Computed values

An O atom (in C3H11AlNO3; bonded to O and Al; accepting an H bond from O) of the adsorbed product of the step O-AlH2(NMe3)* + O3 → O-AlH(NMe3)(OOOH)* (earlier: AlH3(NMe3) binds at O-H and loses H as H2) on α-cristobalite SiO2(101) surface with 4.9 single silanol groups per nm² (surface concentration Γ = 0.61 nm⁻²) was studied in r2SCAN+rVV10 (remark: the product may have lower forms), where its d(O–O) equals 1.43 Å, its length of the O–Al bond equals 1.80 Å, its H···A hydrogen-bond length (accepted from O) equals 1.72 Å and its height z (z = 0 at the top heavy atom of the adsorbate-free surface) equals 1.5 Å.

Within r2SCAN+rVV10, an O atom (bonded to O, and to Ga of the surface) of intact adsorbed O3 on bare GaN (10-10) substrate (surface concentration Γ = 1.01 nm⁻²) (remark: at best metastable, as a reacted form is lower) is found to have a d(O–O) of 1.42 Å, an O–Ga bond length to the surface of 1.85 Å and a height z (z = 0 at the top heavy atom of the adsorbate-free surface) of 1.8 Å.